DFT results

[PBEsol] SnCd4Se5 in #82, (001)-plane biaxial strain: +3%, cell clamped out of plane: low-frequency dielectric constant = 13.1
[LAK] HfSn2GeO8 in #44: hole conductivity effective mass (directional harmonic mean) = 1.586 m₀